Simulation summary

Calculations on a Pca2_1 HfO<sub>2</sub> (011) slab in vacuum (8 cation layers) (polar axis c, with 4 H2O taken up on each face per 37 Å² cell) with LDA on r2SCAN+rVV10 geometries (remark: the same calculation in r2SCAN+rVV10 missed its lab check; includes the effect of the field from its faces' net charge; rough, as the bare film leaves this phase) yield an E<sub>ads</sub> per H<sub>2</sub>O on the clean slab (negative if exothermic) of -1.421 eV.
With PBEsol on r2SCAN+rVV10 geometries, we obtain for a Pca2_1 Hf<sub>0.5</sub>Zr<sub>0.5</sub>O<sub>2</sub> (011) slab in vacuum (8 cation layers) (polar axis c, Hf and Zr in alternate planes, 1×2 cell, with 3 × (OH⁻ added on the positive face and H⁺ added on the negative face) per 75 Å² cell) (remark: not checked against measurements; includes the effect of the field from its faces' net charge; it may have no barrier to the lower form; rough, as the bare film leaves this phase; only metastable) an energy of reaction of the pristine film with H<sub>2</sub>O, per charge pair formed on its faces (negative if exothermic) of -1.066 eV.
With r2SCAN on r2SCAN+rVV10 geometries, we obtain for a Pca2_1 ZrO<sub>2</sub> (001) slab in vacuum (6 cation layers) (polar axis c, in-plane lattice relaxed, with areas as cut, with 1 × (OH⁻ added on the positive face and H⁺ added on the negative face) per 27 Å² cell) (remark: not checked against measurements; rough, as the bare film leaves this phase) an energy of reaction of the pristine film with H<sub>2</sub>O, per charge pair formed on its faces (negative if exothermic) of 0.842 eV.